Relaxed structures from a DFT study of these cases:
- tetrakis(dimethylamido)hafnium adsorbed on a full inhibitor layer of butyl(dimethylamino)dimethylsilane (bound by SiMe2(nBu)(NMe2) + H* → SiC6H15* + C2H7N; 2.5 per nm²) on amorphous HfO2 with 6.7 OH per nm²
- the reaction Hf(NMe2)4 → HfC8H24N4(H)* (in which the surface's O-H bond parts, with what it took from the surface in brackets; Hf(NMe2)4 = tetrakis(dimethylamido)hafnium) at a full inhibitor layer of butyl(dimethylamino)dimethylsilane (bound by SiMe2(nBu)(NMe2) + H* → SiC6H15* + C2H7N; 2.5 per nm²) on amorphous HfO2 with 6.7 OH per nm²
- the reaction O-H* + Hf(NMe2)4 → O-Hf(NMe2)3* + HNMe2 (Hf(NMe2)4 = tetrakis(dimethylamido)hafnium) at a full inhibitor layer of butyl(dimethylamino)dimethylsilane (bound by SiMe2(nBu)(NMe2) + H* → SiC6H15* + C2H7N; 2.5 per nm²) on amorphous HfO2 with 6.7 OH per nm²
- the reaction O-[C6H15Si]* + Hf(NMe2)4 → O-Hf(NMe2)3* + [C6H15Si]NMe2 (Hf(NMe2)4 = tetrakis(dimethylamido)hafnium) at a full inhibitor layer of butyl(dimethylamino)dimethylsilane (bound by SiMe2(nBu)(NMe2) + H* → SiC6H15* + C2H7N; 2.5 per nm²) on amorphous HfO2 with 6.7 OH per nm²
- tetrakis(dimethylamido)hafnium adsorbed on a full inhibitor layer of butyl(dimethylamino)dimethylsilane (bound by SiMe2(nBu)(NMe2) + H* → SiC6H15* + C2H7N; 2.5 per nm²), less one molecule per cell, on amorphous HfO2 with 6.7 OH per nm²
- the reaction O-H* + Hf(NMe2)4 → O-Hf(NMe2)3* + HNMe2 (Hf(NMe2)4 = tetrakis(dimethylamido)hafnium) at a full inhibitor layer of butyl(dimethylamino)dimethylsilane (bound by SiMe2(nBu)(NMe2) + H* → SiC6H15* + C2H7N; 2.5 per nm²), less one molecule per cell, on amorphous HfO2 with 6.7 OH per nm²
- the reaction Hf(NMe2)4 → HfC8H24N4(H)* (in which the surface's O-H bond parts, with what it took from the surface in brackets; Hf(NMe2)4 = tetrakis(dimethylamido)hafnium) at a full inhibitor layer of butyl(dimethylamino)dimethylsilane (bound by SiMe2(nBu)(NMe2) + H* → SiC6H15* + C2H7N; 2.5 per nm²), less one molecule per cell, on amorphous HfO2 with 6.7 OH per nm²
- the reaction O-[C6H15Si]* + Hf(NMe2)4 → O-Hf(NMe2)3* + [C6H15Si]NMe2 (Hf(NMe2)4 = tetrakis(dimethylamido)hafnium) at a full inhibitor layer of butyl(dimethylamino)dimethylsilane (bound by SiMe2(nBu)(NMe2) + H* → SiC6H15* + C2H7N; 2.5 per nm²), less one molecule per cell, on amorphous HfO2 with 6.7 OH per nm²

They can include metastable forms and reference structures, such as a clean host or a free molecule. Learned potentials proposed many of the starting structures, and made any amorphous part.

A molecule (C8H21NSi), relaxed in r2SCAN+rVV10:
31
C8H21NSi
Si -0.163 1.171 0.268
C -0.954 1.875 -1.273
H -1.02 1.153 -2.089
H -1.959 2.251 -1.071
H -0.354 2.715 -1.634
C 0.025 2.522 1.553
H 0.585 3.364 1.138
H 0.568 2.183 2.438
H -0.949 2.892 1.881
C 1.16 -2.479 -0.554
C 0.917 -1.426 -1.627
C 1.776 -0.173 -1.461
C 1.582 0.574 -0.135
H 0.877 -2.111 0.434
H 2.215 -2.761 -0.515
H 0.581 -3.384 -0.747
H -0.143 -1.15 -1.627
H 1.117 -1.858 -2.612
H 1.562 0.51 -2.289
H 2.83 -0.459 -1.571
H 1.933 -0.041 0.703
H 2.233 1.458 -0.128
C -2.196 -0.79 0.167
N -1.201 -0.054 0.911
C -0.949 -0.632 2.213
H -3.142 -0.836 0.722
H -2.398 -0.313 -0.791
H -1.884 -1.828 -0.029
H -1.851 -0.607 2.84
H -0.167 -0.083 2.739
H -0.631 -1.683 2.144
